layered hexagonal (held flat) AlN with Mg on 16.7% of the cation sites and Ti on 16.7% of the cation sites, clamped to the wurtzite phase's (0001) plane at +1% biaxial strain, one quasi-random Al32Mg8Ti8N48 cell | r2SCAN+rVV10 (remark: not checked against measurements) | total energy relative to the wurtzite-structure film: 185.0 meV per formula unit
held-flat layered hexagonal Al₀.₇₅Sc₀.₂₅N with 6.25% O substituting on the anion sublattice and 2.08% charge-compensating vacancies on the cation sublattice, epitaxially strained to the (0001) plane of the wurtzite phase at -1% biaxial strain, single Al₃₅Sc₁₂N₄₅O₃ SQS | r2SCAN+rVV10 (remark: not checked against measurements) | total energy relative to the wurtzite-structure film: 352.0 meV per formula unit
layered hexagonal (held flat) AlN with Mg on 8.33% of the cation sites and Hf on 8.33% of the cation sites, clamped to the wurtzite phase's (0001) plane at +2% biaxial strain, one quasi-random Al40Mg4Hf4N48 cell | r2SCAN+rVV10 (remark: not checked against measurements) | total energy relative to the wurtzite-structure film: 191.3 meV per formula unit
planar-constrained hexagonal h-AlN with 16.7% of the cations replaced by Mg and 16.7% by Hf, epitaxially strained to the (0001) plane of the wurtzite phase at -1% biaxial strain, single Al₃₂Mg₈Hf₈N₄₈ SQS | GGA-PBEsol (remark: not checked against measurements) | total energy relative to the wurtzite-structure film: 290.3 meV per formula unit
layered hexagonal (held flat) Al0.67Sc0.33N with Y on 16.7% of the cation sites, clamped to the wurtzite phase's (0001) plane at -1% biaxial strain, one quasi-random Al24Sc16Y8N48 cell | r2SCAN+rVV10 (remark: not checked against measurements) | total energy relative to the wurtzite-structure film: 224.6 meV per formula unit
beryllium-doped ZnO, hexagonal BN-like polymorph with planarity enforced, 25% cation-site doping, epitaxially strained to the (0001) plane of the wurtzite phase at 0% biaxial strain, single Zn₃₆Be₁₂O₄₈ SQS | HSE06 on r2SCAN+rVV10 geometries (remark: not checked against measurements) | total energy relative to the wurtzite-structure film: 231.9 meV per formula unit
layered hexagonal (held flat) AlN with Zn on 8.33% of the cation sites and Hf on 8.33% of the cation sites, clamped to the wurtzite phase's (0001) plane at +3% biaxial strain, one quasi-random Al40Zn4Hf4N48 cell | HSE06 on r2SCAN+rVV10 geometries (remark: not checked against measurements) | total energy relative to the wurtzite-structure film: 172.8 meV per formula unit
yttrium-doped AlN, hexagonal BN-like polymorph with planarity enforced, 33.3% cation-site doping, epitaxially strained to the (0001) plane of the wurtzite phase at -3% biaxial strain, single Al₃₂Y₁₆N₄₈ SQS | r²SCAN (remark: not checked against measurements) | total energy relative to the wurtzite-structure film: 464.0 meV per formula unit
layered hexagonal (held flat) GaN with Mg on 8.33% of the cation sites and Ti on 8.33% of the cation sites, clamped to the wurtzite phase's (0001) plane at -2% biaxial strain, one quasi-random Ga40Mg4Ti4N48 cell | r²SCAN (remark: not checked against measurements) | total energy relative to the wurtzite-structure film: 562.8 meV per formula unit
layered hexagonal (held flat) AlN with O on 6.25% of the anion sites and compensating vacancies on 2.08% of the cation sites, clamped to the wurtzite phase's (0001) plane at 0% biaxial strain, Al47N45O3 cell | r2SCAN+rVV10 (remark: not checked against measurements) | total energy relative to the wurtzite-structure film: 404.2 meV per formula unit
planar-constrained hexagonal h-AlN with 16.7% of the cations replaced by Ca and 16.7% by Si, epitaxially strained to the (0001) plane of the wurtzite phase at -2% biaxial strain, single Al₃₂Ca₈Si₈N₄₈ SQS | HSE06 on r2SCAN+rVV10 geometries (remark: not checked against measurements) | total energy relative to the wurtzite-structure film: 572.0 meV per formula unit
planar-constrained hexagonal h-AlN with 8.33% of the cations replaced by Ca and 8.33% by Zr, epitaxially strained to the (0001) plane of the wurtzite phase at +3% biaxial strain, single Al₄₀Ca₄Zr₄N₄₈ SQS | r²SCAN (remark: not checked against measurements) | total energy relative to the wurtzite-structure film: 189.7 meV per formula unit
planar-constrained hexagonal h-AlN with 8.33% of the cations replaced by Mg and 8.33% by Si, epitaxially strained to the (0001) plane of the wurtzite phase at -1% biaxial strain, single Al₄₀Mg₄Si₄N₄₈ SQS | GGA-PBEsol (remark: not checked against measurements) | total energy relative to the wurtzite-structure film: 459.3 meV per formula unit
planar-constrained hexagonal h-GaN with 16.7% of the cations replaced by Ca and 16.7% by Zr, epitaxially strained to the (0001) plane of the wurtzite phase at 0% biaxial strain, single Ga₃₂Ca₈Zr₈N₄₈ SQS | LDA (remark: not checked against measurements) | total energy relative to the wurtzite-structure film: 309.4 meV per formula unit